First-principles data

Task: estimate the DFT (r2SCAN) result for F3GaRb in P-1, triclinic.
Answer: calculated minimum vertical band gap 5.672 eV

Task: estimate the MS0 result for the (10-10) surface of Mo5Ta in P-3m1, trigonal (15.5 Å film) (remark: doubtful: it includes the strain energy of another functional's geometry).
Answer: surface energy per unit area 3.27 J/m²

Task: estimate the WC result for As2PtRb4 in C2/m, monoclinic.
Answer: mean density of states in a window of roughly ±0.4 eV centred on EF 0.696 states/eV per atom

Q: What does hybrid DFT (HSE06) give for the (11-20) surface of AlCOY in R-3m, rhombohedral (3.4 Å film)?
A: The surface energy per unit area is 1.50 J/m².

Task: estimate the hybrid DFT (HSE06) result for CGeSi2 in Pmc21, orthorhombic.
Answer: mean density of states in a window of roughly ±0.4 eV centred on EF 0.042 states/eV per atom

Q: What does MACE-MPA-0 (machine-learned potential) give for AlGaHf in P4/nmm, tetragonal?
A: The cell volume per atom is 17.4 Å3/atom.

Q: What does hybrid DFT (HSE06) give for the (100) surface of Al4As4GaP in Imm2, orthorhombic (8.0 Å film)?
A: The electron affinity is 3.97 eV.

Task: estimate the hybrid DFT (HSE06) result for the (100) surface of AlCuZn2 in Pmmn, orthorhombic (6.4 Å film) (remark: doubtful).
Answer: E_vac − EF 4.52 eV

Q: What does mBEEF give for the (100) surface of CdHg4SeTe4 in Imm2 (9.1 Å film)?
A: The calculated minimum vertical band gap is 0.724 eV.

Task: estimate the DFT (PBEsol) result for a neutral vacancy on the copper sublattice in CuS3SeSn2 in R-3m, rhombohedral (28-atom cell).
Answer: average displacement of first-nearest-neighbor atoms away from the defect site 0.030 Å and maximum host-atom displacement 0.095 Å

Task: estimate the DFT (LDA) result for a neutral tin antisite on the strontium site in HfO6SnSr2 in P21/c, monoclinic (40-atom cell).
Answer: calculated largest eigenvalue gap in the neighborhood of the Fermi level 3.353 eV and calculated occupied-unoccupied gap 3.353 eV

Q: What does r2SCAN+SOC give for Pd substituting for Ag in Sc5Co2Ag in Fmmm (1 in 4) (remark: doubtful: it includes the strain energy of another functional's geometry)?
A: The energy of substitution is -1.26 eV.

Q: What does DFT (r2SCAN) give for Au2CaGeS2Se2 in C2, monoclinic?
A: The calculated electronic band gap is 1.49 eV.

Task: estimate the PET-OMat-S (machine-learned potential) result for a neutral scandium antisite on the ruthenium site in NiRu2Sc3 in P4/mmm, tetragonal (24-atom cell, from the pure elements).
Answer: formation energy E_f 1.57 eV

Q: What does revTPSS give for AlInO8V2 in C2/m, monoclinic (remark: doubtful: it includes the strain energy of another functional's geometry)?
A: The enthalpy of formation is -2.25 eV atom⁻¹.

Q: What does r2SCAN+D3(BJ) give for Sc2Se3 in P-3m1, trigonal?
A: The calculated minimum vertical band gap is 2.175 eV.
In experiments on Sc2Se3 (Fddd), the band gap is 2.13 eV.

Q: What does LAK give for SeSn2Te in P4/mmm, tetragonal (remark: doubtful: it includes the strain energy of another functional's geometry)?
A: The excess enthalpy over a mechanical mixture of Fm-3m SnTe and Fm-3m SnSe is 28.13 meV/atom.

Q: What does DFT (r2SCAN) give for the (11-20) surface of BaNiO3 in P63mc, hexagonal (5.6 Å film)?
A: The calculated electronic band gap is 1.48 eV.

Task: estimate the hybrid DFT (HSE06) result for a neutral rhodium antisite on the germanium site in GeMn2Rh3 in P-3m1, trigonal (36-atom cell, from the pure elements) (remark: doubtful: it includes the strain energy of another functional's geometry).
Answer: formation energy E_f 3.15 eV

Q: What does DFT (r2SCAN) give for the (11-20) surface of LiTiTe2 in P-3m1 (9.7 Å film)?
A: The average nearest-neighbor distance is 2.728 Å, the film thickness measured between the outermost atomic centers is 8.528 Å and the smallest interatomic separation is 2.623 Å.

Q: What does rVV10 give for TiRh2Si in I4/mmm?
A: The mean density of states in a window of roughly ±0.2 eV centred on EF is 0.510 states/eV per atom and the ⟨vF⟩ is 2.733 10⁵ m/s.

Task: estimate the HSE06+D3 result for a two-dimensional structure of BrHIY in P63mc, hexagonal (4 layers) (remark: doubtful).
Answer: valence band maximum below the vacuum level 6.10 eV

Task: estimate the LAK result for NiO8Re2 in P-3m1, trigonal.
Answer: largest local spin magnetic moment μ_spin 1.727 μ_B

Q: What does DFT (LDA) give for the (001) surface of Hf2Ir in I4/mmm, tetragonal (5.2 Å film)?
A: The E_vac − EF is 3.89 eV.